Simulation summary

formula	case	method	remark	result
CH4 adsorbed on fluorinated anatase TiO2(101), with 5.2 terminal F and 5.2 bridging F per nm²	not dissociated, surface concentration 0.86E14 cm-2	HSE06-D3//r2SCAN+rVV10	not checked against measurements	adsorption energy, negative when adsorption is favourable -0.16 eV
reaction Ni(acac)2(g) + 4 SiH3Cl(g) → NiSi2(s) + 2 SiCl2(g) + 3 C2H2(g) + 4 CO(g) + 10 H2(g)	acac: acetylacetonate	CCSD(T) with measured sublimation enthalpies and rev-vdW-DF2's formation energy of the solid	-	reaction enthalpy at 298 K 11.56 eV